{"formula": "BaNi3", "sg": "R-3m", "case": "(11-20) surface, 4.1 Å film", "xc": "r2SCAN+rVV10", "DOS near EF (about ±0.2 eV) [states/eV per atom]": 0.949, "spin polarization around the Fermi energy [%]": -50.23, "maximum atom-resolved spin moment [Bohr magnetons]": 0.829}